Computed values

The reaction NH2* + Hacac → acac* + NH3 (Hacac = acetylacetone (enol)) on a-Si3N4 with an areal density of 4.3 per nm² for NH2 and 4.3 per nm² for NH (1.16 nm² surface unit cell) was studied in r²SCAN+rVV10 (remark: not checked against measurements; its edge-sharing tetrahedra may be unusually reactive; one patch of a glass that a learned potential made; the slab has a lower form), where its ΔE, separated reactants → separated products equals -0.43 eV. The reaction Cl* + H* → HCl(g) (recombinative desorption) at neighbouring atoms of two dimers in one row (Si-Cl and Si-H) on Si0.5Ge0.5(001)-(2×1) at the Si in-plane lattice parameter (ε = −2.0%), otherwise clean (surface cell area 2.36 nm²) was studied in HSE06-D3(BJ)//r²SCAN+rVV10 (remark: not checked against measurements; one random arrangement of the alloy), where its reaction energy ΔE_r to the isolated products equals 2.56 eV, its ΔE(ads. products), pre-desorption reaction energy equals 2.12 eV and its desorption energy of the volatile product equals 0.44 eV. The reaction P=O + NH3 → P(NH2)-OH of one molecule with one P=O bond in borophosphosilicate glass (Si28B6P4O75, B:P:Si = 3:2:14) (at one representative 1.45 Å bond, attacked P with P–O bond lengths of 1.45, 1.56, 1.57 and 1.58 Å, double-bonded O bound to 1 P) was studied in rev-vdW-DF2 on r²SCAN+rVV10 geometries (remark: the same calculation in r2SCAN+rVV10 missed its lab check on reaction energies; the glass is a bond-switching model), where its reaction energy ΔE referenced to the isolated molecule and the bare glass, negative if favorable equals 0.64 eV. Within optB88-vdW//r²SCAN+rVV10, the reaction RuO4 → RuO3* + O* at a full inhibitor layer of butylphosphonic acid (bound by BuPO3H2 → PC4H10O3* + ½ H2; 5.7 per nm²), less one molecule per cell, on Ru(0001) (clean surface) (1.57 nm² surface unit cell) (remark: not checked against measurements; other bonds change too; the reference layer relaxed to a lower form) is found to have a final-state energy with products adsorbed, relative to reactants at infinite separation of -4.03 eV.